Compound & Functional & Diffusion Monte Carlo correction to the cohesive energy [eV/atom] \\
\hline
β-tellurium trioxide & diffusion Monte Carlo on cohesion (with LDA's fixed nodes, against r2SCAN) & -0.38 \\